Computed values

formula  case  theory  remark  result
In-Zn-O in the amorphous phase (In:Zn at. ratio 1:5)  O vacancy (charge +1; the missing O was bonded to 2 In and 2 Zn; nearest metals In at 2.0 Å, Zn at 2.1 Å, In at 2.5 Å, Zn at 2.6 Å and Zn at 3.4 Å)  HSE06 on r²SCAN geometries  not checked against measurements; a learned potential made the glass; it may ionize in a larger cell; this form is never the stable one in HSE06  standard deviation σ of the entire In, Ga and H hyperfine pattern in ESR 425.8 mT; standard deviation of the full EPR spectrum due to In, Ga and H hyperfine splittings excluding the largest-contributing nucleus 16.9 mT; spin participation ratio (as a fraction of a cell of about 150 atoms) 0.042
amorphous InGaZnO_x (In/Ga/Zn molar ratio 1/3/2)  O vacancy holding one H (charge 0; as H on metal; the missing O was bonded to 1 In and 2 Ga; nearest metals Ga at 1.6 Å, Ga at 1.9 Å, In at 2.5 Å, Zn at 3.3 Å and In at 3.5 Å)  LAK on r²SCAN geometries  not checked against measurements; a learned potential made the glass; it may ionize in a larger cell; this form is never the stable one in HSE06  standard deviation σ of the entire In, Ga and H hyperfine pattern in ESR 128.4 mT; standard deviation of the full EPR spectrum due to In, Ga and H hyperfine splittings excluding the largest-contributing nucleus 71.6 mT; spin participation ratio (as a fraction of a cell of about 170 atoms) 0.036
a-InGaZnO4 obtained at a quenching rate of 270 K ps⁻¹  O vacancy (charge +1; the missing O was bonded to 2 In and 1 Ga; nearest metals In at 2.0 Å, In at 2.1 Å, Ga at 2.3 Å, Ga at 3.5 Å and In at 3.8 Å)  HSE06 on r²SCAN geometries  not checked against measurements; a learned potential made the glass; this form is never the stable one in HSE06  standard deviation σ of the entire In, Ga and H hyperfine pattern in ESR 479.2 mT; standard deviation of the full EPR spectrum due to In, Ga and H hyperfine splittings excluding the largest-contributing nucleus 29.6 mT; spin participation ratio (as a fraction of a cell of about 170 atoms) 0.028
amorphous InGaZnO_x (In/Ga/Zn molar ratio 5/1/3)  O vacancy (charge +1; the missing O was bonded to 4 In; nearest metals In at 2.0 Å, In at 2.0 Å, In at 2.3 Å, In at 3.6 Å and In at 3.7 Å)  HSE06 on r²SCAN geometries  not checked against measurements; a learned potential made the glass; it may ionize in a larger cell; this form is never the stable one in HSE06  standard deviation σ of the entire In, Ga and H hyperfine pattern in ESR 214.4 mT; standard deviation of the full EPR spectrum due to In, Ga and H hyperfine splittings excluding the largest-contributing nucleus 139.7 mT; spin participation ratio (as a fraction of a cell of about 170 atoms) 0.079
amorphous InGaZnO_x (In/Ga/Zn molar ratio 1/1/2)  O vacancy (charge +1; the missing O was bonded to 2 Ga and 1 Zn; nearest metals Ga at 1.9 Å, Zn at 2.6 Å, Ga at 2.9 Å, Zn at 3.1 Å and Zn at 3.2 Å)  r²SCAN  not checked against measurements; a learned potential made the glass; this form is never the stable one in HSE06  standard deviation σ of the entire In, Ga and H hyperfine pattern in ESR 81.2 mT; standard deviation of the full EPR spectrum due to In, Ga and H hyperfine splittings excluding the largest-contributing nucleus 7.5 mT; spin participation ratio (as a fraction of a cell of about 160 atoms) 0.031
amorphous Ga-Zn oxide (Ga:Zn = 1:2)  O vacancy (charge +1; the missing O was bonded to 1 Ga and 3 Zn; nearest metals Ga at 2.0 Å, Zn at 2.2 Å, Zn at 2.3 Å, Zn at 2.7 Å and Zn at 3.3 Å)  HSE06 on r²SCAN geometries  not checked against measurements; a learned potential made the glass; this form is never the stable one in HSE06  standard deviation σ of the entire In, Ga and H hyperfine pattern in ESR 93.0 mT; standard deviation of the full EPR spectrum due to In, Ga and H hyperfine splittings excluding the largest-contributing nucleus 2.1 mT; spin participation ratio (as a fraction of a cell of about 160 atoms) 0.031
Ga2O3 in the amorphous phase  O vacancy holding one H (charge 0; as H on metal; the missing O was bonded to 3 Ga; nearest metals Ga at 1.4 Å, Ga at 1.8 Å, Ga at 2.6 Å, Ga at 3.4 Å and Ga at 3.5 Å)  LAK on r²SCAN geometries  not checked against measurements; a learned potential made the glass; this form is never the stable one in HSE06  standard deviation σ of the entire In, Ga and H hyperfine pattern in ESR 89.2 mT; standard deviation of the full EPR spectrum due to In, Ga and H hyperfine splittings excluding the largest-contributing nucleus 13.1 mT; spin participation ratio (as a fraction of a cell of about 180 atoms) 0.033
amorphous In-Ga-Zn oxide (In:Ga:Zn = 2:1:1)  O vacancy (charge +1; the missing O was bonded to 3 In and 1 Ga; nearest metals In at 1.9 Å, In at 2.0 Å, Ga at 2.4 Å, In at 2.8 Å and Zn at 3.3 Å)  LAK on r²SCAN geometries  not checked against measurements; a learned potential made the glass; it may ionize in a larger cell; this form is never the stable one in HSE06  standard deviation σ of the entire In, Ga and H hyperfine pattern in ESR 412.3 mT; standard deviation of the full EPR spectrum due to In, Ga and H hyperfine splittings excluding the largest-contributing nucleus 31.2 mT; spin participation ratio (as a fraction of a cell of about 170 atoms) 0.046